Calculated properties

Within PBEsol, InBeAs (P63/mmc, No. 194) is found to have a volume of 19.9 Å³ per atom.